{"formula": "T′-phase CuLa2O4", "xc": "r²SCAN", "La c-axis RMS displacement at 298 K [Å]": 0.066, "u_rms,⊥c(La, 298 K) [Å]": 0.066, "Cu c-axis RMS displacement at 298 K [Å]": 0.079, "u_rms,⊥c(Cu, 298 K) [Å]": 0.066, "O c-axis RMS displacement at 298 K [Å]": 0.096, "u_rms,⊥c(O, 298 K) [Å]": 0.081}
{"formula": "PrPS4", "sg": "I41/acd", "xc": "r²SCAN", "Pr c-axis RMS displacement at 298 K [Å]": 0.093, "u_rms,⊥c(Pr, 298 K) [Å]": 0.105, "P c-axis RMS displacement at 298 K [Å]": 0.091, "u_rms,⊥c(P, 298 K) [Å]": 0.102, "S c-axis RMS displacement at 298 K [Å]": 0.112, "u_rms,⊥c(S, 298 K) [Å]": 0.117}
{"formula": "CdTi2C MAX phase", "xc": "r²SCAN", "Ti c-axis RMS displacement at 298 K [Å]": 0.063, "u_rms,⊥c(Ti, 298 K) [Å]": 0.061, "Cd c-axis RMS displacement at 298 K [Å]": 0.082, "u_rms,⊥c(Cd, 298 K) [Å]": 0.098, "C c-axis RMS displacement at 298 K [Å]": 0.076, "u_rms,⊥c(C, 298 K) [Å]": 0.063}
{"formula": "CaSiO3-walstromite", "xc": "r²SCAN", "√⟨u_a²⟩ of Ca at 298 K [Å]": 0.092, "Ca rms displacement from equilibrium along b, ⟨u_b²⟩^(1/2), at 298 K [Å]": 0.090, "Ca c-axis RMS displacement at 298 K [Å]": 0.084, "√⟨u_a²⟩ of Si at 298 K [Å]": 0.075, "Si rms displacement from equilibrium along b, ⟨u_b²⟩^(1/2), at 298 K [Å]": 0.074, "Si c-axis RMS displacement at 298 K [Å]": 0.071}
{"formula": "SnScAuS3", "sg": "Cmcm", "xc": "r²SCAN", "√⟨u_a²⟩ of Au at 298 K [Å]": 0.136, "Au rms displacement from equilibrium along b, ⟨u_b²⟩^(1/2), at 298 K [Å]": 0.122, "Au c-axis RMS displacement at 298 K [Å]": 0.093, "√⟨u_a²⟩ of Sc at 298 K [Å]": 0.104, "Sc rms displacement from equilibrium along b, ⟨u_b²⟩^(1/2), at 298 K [Å]": 0.137, "Sc c-axis RMS displacement at 298 K [Å]": 0.106}
{"formula": "GaInZnSe4", "sg": "I-4", "xc": "r²SCAN+rVV10", "Se c-axis RMS displacement at 298 K [Å]": 0.105, "u_rms,⊥c(Se, 298 K) [Å]": 0.102}
{"formula": "La2P4O13", "sg": "C2/c", "xc": "r²SCAN", "√⟨u_a²⟩ of La at 298 K [Å]": 0.078, "La rms displacement from equilibrium along b, ⟨u_b²⟩^(1/2), at 298 K [Å]": 0.075, "La c-axis RMS displacement at 298 K [Å]": 0.073, "√⟨u_a²⟩ of P at 298 K [Å]": 0.079, "P rms displacement from equilibrium along b, ⟨u_b²⟩^(1/2), at 298 K [Å]": 0.082, "P c-axis RMS displacement at 298 K [Å]": 0.075}
{"formula": "Zn3HgS4", "sg": "Pmn2_1", "xc": "r²SCAN", "√⟨u_a²⟩ of Hg at 298 K [Å]": 0.135, "Hg rms displacement from equilibrium along b, ⟨u_b²⟩^(1/2), at 298 K [Å]": 0.138, "Hg c-axis RMS displacement at 298 K [Å]": 0.135, "√⟨u_a²⟩ of Zn at 298 K [Å]": 0.109, "Zn rms displacement from equilibrium along b, ⟨u_b²⟩^(1/2), at 298 K [Å]": 0.109, "Zn c-axis RMS displacement at 298 K [Å]": 0.109}
{"formula": "CaS2C2N2", "sg": "C2/c", "xc": "r²SCAN", "√⟨u_a²⟩ of N at 298 K [Å]": 0.146, "N rms displacement from equilibrium along b, ⟨u_b²⟩^(1/2), at 298 K [Å]": 0.117, "N c-axis RMS displacement at 298 K [Å]": 0.127, "√⟨u_a²⟩ of S at 298 K [Å]": 0.129, "S rms displacement from equilibrium along b, ⟨u_b²⟩^(1/2), at 298 K [Å]": 0.126, "S c-axis RMS displacement at 298 K [Å]": 0.168}
{"formula": "Cu2MnGeS4", "sg": "Pmn21", "xc": "r²SCAN", "√⟨u_a²⟩ of Cu at 298 K [Å]": 0.125, "Cu rms displacement from equilibrium along b, ⟨u_b²⟩^(1/2), at 298 K [Å]": 0.126, "Cu c-axis RMS displacement at 298 K [Å]": 0.118, "√⟨u_a²⟩ of Mn at 298 K [Å]": 0.109, "Mn rms displacement from equilibrium along b, ⟨u_b²⟩^(1/2), at 298 K [Å]": 0.117, "Mn c-axis RMS displacement at 298 K [Å]": 0.111}
{"formula": "Cs5GeAs3", "sg": "Pnma", "xc": "r²SCAN+rVV10", "√⟨u_a²⟩ of Cs at 298 K [Å]": 0.179, "Cs rms displacement from equilibrium along b, ⟨u_b²⟩^(1/2), at 298 K [Å]": 0.164, "Cs c-axis RMS displacement at 298 K [Å]": 0.187, "√⟨u_a²⟩ of Ge at 298 K [Å]": 0.126, "Ge rms displacement from equilibrium along b, ⟨u_b²⟩^(1/2), at 298 K [Å]": 0.123, "Ge c-axis RMS displacement at 298 K [Å]": 0.136}
{"formula": "CuCrGeS4", "sg": "Imma", "xc": "r²SCAN", "√⟨u_a²⟩ of Ge at 298 K [Å]": 0.091, "Ge rms displacement from equilibrium along b, ⟨u_b²⟩^(1/2), at 298 K [Å]": 0.079, "Ge c-axis RMS displacement at 298 K [Å]": 0.077, "√⟨u_a²⟩ of S at 298 K [Å]": 0.076, "S rms displacement from equilibrium along b, ⟨u_b²⟩^(1/2), at 298 K [Å]": 0.076, "S c-axis RMS displacement at 298 K [Å]": 0.075}
{"formula": "MnBa2Te3", "sg": "Pnma", "xc": "r²SCAN+rVV10", "√⟨u_a²⟩ of Ba at 298 K [Å]": 0.122, "Ba rms displacement from equilibrium along b, ⟨u_b²⟩^(1/2), at 298 K [Å]": 0.110, "Ba c-axis RMS displacement at 298 K [Å]": 0.119, "√⟨u_a²⟩ of Mn at 298 K [Å]": 0.119, "Mn rms displacement from equilibrium along b, ⟨u_b²⟩^(1/2), at 298 K [Å]": 0.114, "Mn c-axis RMS displacement at 298 K [Å]": 0.120}
{"formula": "Na2Sb4O7", "sg": "C2/c", "xc": "r²SCAN", "√⟨u_a²⟩ of O at 298 K [Å]": 0.143, "O rms displacement from equilibrium along b, ⟨u_b²⟩^(1/2), at 298 K [Å]": 0.126, "O c-axis RMS displacement at 298 K [Å]": 0.126}
{"formula": "MnCa2O3", "sg": "Immm", "xc": "r²SCAN+U", "√⟨u_a²⟩ of Ca at 298 K [Å]": 0.069, "Ca rms displacement from equilibrium along b, ⟨u_b²⟩^(1/2), at 298 K [Å]": 0.070, "Ca c-axis RMS displacement at 298 K [Å]": 0.070, "√⟨u_a²⟩ of Mn at 298 K [Å]": 0.085, "Mn rms displacement from equilibrium along b, ⟨u_b²⟩^(1/2), at 298 K [Å]": 0.100, "Mn c-axis RMS displacement at 298 K [Å]": 0.079}
{"formula": "OsY4Br4", "sg": "C2/c", "xc": "r²SCAN+rVV10", "√⟨u_a²⟩ of Y at 298 K [Å]": 0.092, "Y rms displacement from equilibrium along b, ⟨u_b²⟩^(1/2), at 298 K [Å]": 0.091, "Y c-axis RMS displacement at 298 K [Å]": 0.086, "√⟨u_a²⟩ of Os at 298 K [Å]": 0.079, "Os rms displacement from equilibrium along b, ⟨u_b²⟩^(1/2), at 298 K [Å]": 0.078, "Os c-axis RMS displacement at 298 K [Å]": 0.069}
{"formula": "NiVP", "sg": "Pnma", "xc": "r²SCAN", "√⟨u_a²⟩ of V at 298 K [Å]": 0.064, "V rms displacement from equilibrium along b, ⟨u_b²⟩^(1/2), at 298 K [Å]": 0.068, "V c-axis RMS displacement at 298 K [Å]": 0.063, "√⟨u_a²⟩ of Ni at 298 K [Å]": 0.065, "Ni rms displacement from equilibrium along b, ⟨u_b²⟩^(1/2), at 298 K [Å]": 0.064, "Ni c-axis RMS displacement at 298 K [Å]": 0.065}
{"formula": "AgLaCaTe3", "sg": "P2_1/m", "xc": "r²SCAN+rVV10", "√⟨u_a²⟩ of Ag at 298 K [Å]": 0.152, "Ag rms displacement from equilibrium along b, ⟨u_b²⟩^(1/2), at 298 K [Å]": 0.129, "Ag c-axis RMS displacement at 298 K [Å]": 0.125, "√⟨u_a²⟩ of Ca at 298 K [Å]": 0.106, "Ca rms displacement from equilibrium along b, ⟨u_b²⟩^(1/2), at 298 K [Å]": 0.105, "Ca c-axis RMS displacement at 298 K [Å]": 0.117}
{"formula": "NdOF", "sg": "Pnma", "xc": "r²SCAN", "√⟨u_a²⟩ of Nd at 298 K [Å]": 0.071, "Nd rms displacement from equilibrium along b, ⟨u_b²⟩^(1/2), at 298 K [Å]": 0.071, "Nd c-axis RMS displacement at 298 K [Å]": 0.068, "√⟨u_a²⟩ of O at 298 K [Å]": 0.086, "O rms displacement from equilibrium along b, ⟨u_b²⟩^(1/2), at 298 K [Å]": 0.077, "O c-axis RMS displacement at 298 K [Å]": 0.080}
{"formula": "Ba2SrIn2O6", "sg": "I4/mmm", "xc": "r²SCAN", "O c-axis RMS displacement at 298 K [Å]": 0.124, "u_rms,⊥c(O, 298 K) [Å]": 0.109}
{"formula": "GdTlTe2", "sg": "R-3m", "xc": "r²SCAN+rVV10", "Tl c-axis RMS displacement at 298 K [Å]": 0.150, "u_rms,⊥c(Tl, 298 K) [Å]": 0.157, "Gd c-axis RMS displacement at 298 K [Å]": 0.118, "u_rms,⊥c(Gd, 298 K) [Å]": 0.097, "Te c-axis RMS displacement at 298 K [Å]": 0.110, "u_rms,⊥c(Te, 298 K) [Å]": 0.105}
{"formula": "Ba2YC2O6F3", "sg": "Pbcn", "xc": "r²SCAN", "√⟨u_a²⟩ of C at 298 K [Å]": 0.087, "C rms displacement from equilibrium along b, ⟨u_b²⟩^(1/2), at 298 K [Å]": 0.090, "C c-axis RMS displacement at 298 K [Å]": 0.088, "√⟨u_a²⟩ of O at 298 K [Å]": 0.105, "O rms displacement from equilibrium along b, ⟨u_b²⟩^(1/2), at 298 K [Å]": 0.118, "O c-axis RMS displacement at 298 K [Å]": 0.103}
{"formula": "monoclinic FeNa3F6", "xc": "r²SCAN+U", "√⟨u_a²⟩ of F at 298 K [Å]": 0.132, "F rms displacement from equilibrium along b, ⟨u_b²⟩^(1/2), at 298 K [Å]": 0.127, "F c-axis RMS displacement at 298 K [Å]": 0.140}
{"formula": "CrPSeS3", "sg": "C2/m", "xc": "r²SCAN+rVV10", "√⟨u_a²⟩ of Cr at 298 K [Å]": 0.080, "Cr rms displacement from equilibrium along b, ⟨u_b²⟩^(1/2), at 298 K [Å]": 0.085, "Cr c-axis RMS displacement at 298 K [Å]": 0.109, "√⟨u_a²⟩ of P at 298 K [Å]": 0.079, "P rms displacement from equilibrium along b, ⟨u_b²⟩^(1/2), at 298 K [Å]": 0.093, "P c-axis RMS displacement at 298 K [Å]": 0.105}